Calculated properties

PBEsol+DMFT gives a (11-20)-oriented surface of rhombohedral intermetallic PdNi6 (space group No. 166) (t_film = 3.8 Å) a largest lasting moment of a d shell in the paramagnet of 0.736 μB, a largest instantaneous moment of a d shell of 1.041 μB and a mass enhancement of the quasiparticles of 3.867.
PBEsol+DMFT gives tetragonal FePdP (iron palladium phosphide) (space group No. 129) a largest lasting moment of a d shell in the paramagnet of 0.463 μB and a largest instantaneous moment of a d shell of 1.703 μB.
PBEsol+DMFT gives the W_Mo defect (site 1 of 2) in hexagonal intermetallic Mo2Ir3Co3 (space group No. 187) (on 1 of 6 sublattice sites) a largest lasting moment of a d shell in the paramagnet of 0.415 μB and a largest instantaneous moment of a d shell of 1.772 μB.
PBEsol+DMFT predicts that the Sb_Fe defect in L12 FePd3 (25% Sb substitution) has a largest lasting moment of a d shell in the paramagnet of 3.010 μB and a largest instantaneous moment of a d shell of 3.110 μB.
PBEsol+DMFT gives cubic intermetallic WMo2Cr (space group No. 216) a largest lasting moment of a d shell in the paramagnet of 0.191 μB and a largest instantaneous moment of a d shell of 1.950 μB.
PBEsol+DMFT gives monoclinic BaSr2Fe2Si4O14 (space group No. 5) a largest lasting moment of a d shell in the paramagnet of 4.721 μB and a largest instantaneous moment of a d shell of 4.746 μB.
PBEsol+DMFT gives monoclinic intermetallic RhCo3Ni2 (space group No. 6) a largest lasting moment of a d shell in the paramagnet of 1.134 μB, a largest instantaneous moment of a d shell of 1.722 μB and a mass enhancement of the quasiparticles of 2.440.
PBEsol+DMFT gives Mg2MnAu9 (space group P4/mmm) a largest lasting moment of a d shell in the paramagnet of 3.962 μB and a largest instantaneous moment of a d shell of 4.034 μB.
PBEsol+DMFT predicts that the neutral V_Co defect (next to 10 Co and 2 Cu) in tetragonal intermetallic Co8Cu (space group No. 139) (27-atom supercell) has a largest lasting moment of a d shell in the paramagnet of 1.194 μB and a largest instantaneous moment of a d shell of 1.730 μB.
PBEsol+DMFT gives hexagonal Zr3VC2 (zirconium vanadium carbide) (space group No. 194) (remark: not the ground state) a largest lasting moment of a d shell in the paramagnet of 2.281 μB and a largest instantaneous moment of a d shell of 2.865 μB.
PBEsol+DMFT gives the Ni_W defect in δ-WN (on 1 of 18 sublattice sites) a largest lasting moment of a d shell in the paramagnet of 0.000 μB and a largest instantaneous moment of a d shell of 0.565 μB.
PBEsol+DMFT gives monoclinic NbFeS5 (niobium iron sulfide) (space group No. 11) (remark: doubtful: the cell's symmetry or starting geometry may have kept it from a lower structure) a largest lasting moment of a d shell in the paramagnet of 0.776 μB, a largest instantaneous moment of a d shell of 1.850 μB and a mass enhancement of the quasiparticles of 1.756.
PBEsol+DMFT predicts that hexagonal Ti4InSnC2 (titanium indium tin carbide) (space group No. 187) has a largest lasting moment of a d shell in the paramagnet of 0.087 μB and a largest instantaneous moment of a d shell of 1.580 μB.
PBEsol+DMFT predicts that trigonal Ta2NbC3 (tantalum niobium carbide) (space group No. 164) has a largest lasting moment of a d shell in the paramagnet of 0.060 μB, a largest instantaneous moment of a d shell of 1.657 μB and a mass enhancement of the quasiparticles of 1.022.
PBEsol+DMFT gives the Ge_As defect in trigonal Zr6FeAs2 (zirconium iron arsenide) (space group No. 157) (on 1 of 6 sublattice sites) a largest lasting moment of a d shell in the paramagnet of 0.341 μB and a largest instantaneous moment of a d shell of 1.790 μB.
PBEsol+DMFT gives a neutral Pt-on-Zr antisite in ZrVPt6 (space group P4/mmm) (32-atom cell) a largest lasting moment of a d shell in the paramagnet of 1.487 μB and a largest instantaneous moment of a d shell of 2.267 μB.
PBEsol+DMFT gives La3RhZn3Sn2 (space group P-62m) a largest lasting moment of a d shell in the paramagnet of 0.000 μB, a largest instantaneous moment of a d shell of 1.152 μB and a mass enhancement of the quasiparticles of 1.010.
PBEsol+DMFT predicts that orthorhombic TiWCo4Ru2Al4 (space group No. 25) has a largest lasting moment of a d shell in the paramagnet of 0.590 μB, a largest instantaneous moment of a d shell of 1.567 μB and a mass enhancement of the quasiparticles of 1.524.
PBEsol+DMFT predicts that triclinic CuNb2O6 (copper niobium oxide) (space group No. 2) (remark: not the ground state) has a largest lasting moment of a d shell in the paramagnet of 0.860 μB and a largest instantaneous moment of a d shell of 0.948 μB.
PBEsol+DMFT predicts that a (110)-oriented surface of tetragonal intermetallic MnPt2Al (space group No. 123) (t_film = 8.0 Å) (remark: not the ground state) has a largest lasting moment of a d shell in the paramagnet of 4.166 μB and a largest instantaneous moment of a d shell of 4.232 μB.
PBEsol+DMFT gives Ca2VO3 (space group C2/m) a largest lasting moment of a d shell in the paramagnet of 2.912 μB and a largest instantaneous moment of a d shell of 2.991 μB.
PBEsol+DMFT gives As substituting for Pt in L12 PtNi3 (space group Pm-3m) (1 in 8) a largest lasting moment of a d shell in the paramagnet of 0.298 μB and a largest instantaneous moment of a d shell of 1.052 μB.
PBEsol+DMFT predicts that cubic intermetallic TaCoCuAl (space group No. 216) has a largest lasting moment of a d shell in the paramagnet of 0.148 μB and a largest instantaneous moment of a d shell of 1.426 μB.
PBEsol+DMFT gives cubic SbRh3 (space group No. 221) a largest lasting moment of a d shell in the paramagnet of 0.033 μB, a largest instantaneous moment of a d shell of 1.226 μB and a mass enhancement of the quasiparticles of 1.167.